NiPt12O16 [P-1] by r²SCAN+U → average atomic basin volume of nickel from Bader analysis 8.8 Å3, average atomic basin volume of platinum from Bader analysis 15.0 Å3, average atomic basin volume of oxygen from Bader analysis 10.3 Å3
Y$_7$PS$_5$ [#12] by DFT (r2SCAN) → average atomic basin volume of yttrium from Bader analysis 17.3 Å3, average atomic basin volume of phosphorus from Bader analysis 32.9 Å3, average atomic basin volume of sulfur from Bader analysis 26.8 Å3
Au$_3$SiBi [#74] by DFT (r2SCAN) → average atomic basin volume of gold from Bader analysis 22.5 Å3, average atomic basin volume of silicon from Bader analysis 12.4 Å3, average atomic basin volume of bismuth from Bader analysis 25.4 Å3
Na$_2$PdCl$_5$ (sodium palladium chloride) [#63] by r²SCAN+rVV10 → average atomic basin volume of sodium from Bader analysis 9.2 Å3, average atomic basin volume of palladium from Bader analysis 14.1 Å3, average atomic basin volume of chlorine from Bader analysis 31.4 Å3
Pt2CuGe4 [R-3m] by DFT (r2SCAN) → average atomic basin volume of platinum from Bader analysis 21.1 Å3, average atomic basin volume of copper from Bader analysis 13.0 Å3, average atomic basin volume of germanium from Bader analysis 16.3 Å3
Ni-Al compound Ni$_2$Al$_5$ [#194] by DFT (r2SCAN) → average atomic basin volume of nickel from Bader analysis 26.9 Å3, average atomic basin volume of aluminum from Bader analysis 8.7 Å3
V-W-Mo compound V$_3$WMo$_8$ [#71] by DFT (r2SCAN) → average atomic basin volume of vanadium from Bader analysis 10.8 Å3, average atomic basin volume of tungsten from Bader analysis 17.1 Å3, average atomic basin volume of molybdenum from Bader analysis 16.3 Å3
Sr$_2$PbUS$_6$ (strontium lead uranium sulfide) [#146] by r²SCAN+rVV10 → average atomic basin volume of strontium from Bader analysis 20.2 Å3, average atomic basin volume of lead from Bader analysis 23.8 Å3, average atomic basin volume of uranium from Bader analysis 17.4 Å3, average atomic basin volume of sulfur from Bader analysis 32.5 Å3
Ba-Pt-Ga compound Ba$_2$Pt$_2$Ga [#15] by DFT (r2SCAN) → average atomic basin volume of barium from Bader analysis 26.1 Å3, average atomic basin volume of platinum from Bader analysis 27.6 Å3, average atomic basin volume of gallium from Bader analysis 21.5 Å3
TlAgRe2O8 [C2/m] by r²SCAN+rVV10 → average atomic basin volume of thallium from Bader analysis 27.2 Å3, average atomic basin volume of silver from Bader analysis 18.1 Å3, average atomic basin volume of rhenium from Bader analysis 11.4 Å3, average atomic basin volume of oxygen from Bader analysis 15.3 Å3
MgI$_2$·8H$_2$O [#64] by r²SCAN+rVV10 → average atomic basin volume of magnesium from Bader analysis 4.5 Å3, average atomic basin volume of oxygen from Bader analysis 19.0 Å3, average atomic basin volume of hydrogen from Bader analysis 2.4 Å3, average atomic basin volume of iodine from Bader analysis 54.7 Å3
MgTiWO$_6$ (magnesium titanium tungsten oxide) [#163] by DFT (r2SCAN) → average atomic basin volume of magnesium from Bader analysis 5.1 Å3, average atomic basin volume of titanium from Bader analysis 6.7 Å3, average atomic basin volume of tungsten from Bader analysis 8.5 Å3, average atomic basin volume of oxygen from Bader analysis 13.1 Å3
Co$_2$CuGe$_2$ (cobalt copper germanide) [#51] by DFT (r2SCAN) → average atomic basin volume of cobalt from Bader analysis 10.9 Å3, average atomic basin volume of copper from Bader analysis 11.6 Å3, average atomic basin volume of germanium from Bader analysis 14.7 Å3
FrAuH2 [R-3m] by r²SCAN+rVV10 → average atomic basin volume of francium from Bader analysis 39.8 Å3, average atomic basin volume of gold from Bader analysis 33.0 Å3, average atomic basin volume of hydrogen from Bader analysis 9.8 Å3
Y-Pd-Cu compound Y$_2$Pd$_5$Cu$_5$ [#47] by DFT (r2SCAN) → average atomic basin volume of yttrium from Bader analysis 15.3 Å3, average atomic basin volume of palladium from Bader analysis 18.3 Å3, average atomic basin volume of copper from Bader analysis 14.1 Å3
NaAg2GaF6 [P21/c] by DFT (r2SCAN) → average atomic basin volume of sodium from Bader analysis 7.5 Å3, average atomic basin volume of silver from Bader analysis 18.8 Å3, average atomic basin volume of gallium from Bader analysis 6.4 Å3, average atomic basin volume of fluorine from Bader analysis 12.9 Å3